Calculated properties

GGA-PBEsol gives rhombohedral Pb2Cd2SnSe5 (No. 160) (R3m ordering, 12% unlike pairs) a formation energy per atom of -0.49 eV per atom.
HSEsol gives Y6CuAuAl4 (I4/mmm) (on the lattice of Sc6CuAuAl4) a N(E) within ~0.4 eV of EF of 0.414 states/eV per atom.
Stillinger-Weber (force field) gives Zn7S2Te5 (R3m) a GH of 30.26 GPa, a Young's modulus (Voigt–Reuss–Hill average) of 80.44 GPa, a C11 of 137.0 GPa, a C12 of 67.32 GPa, a C13 of 49.52 GPa and a C33 of 108.4 GPa.
r²SCAN predicts that MAX-phase Ti2GaC (under uniaxial strain of +1.2% in the [0001] direction) has a N(E) within ~0.2 eV of EF of 0.322 states/eV per atom, a strain energy of 1.548 meV/atom and an applied uniaxial stress (σ > 0 for tension) of 3.128 GPa.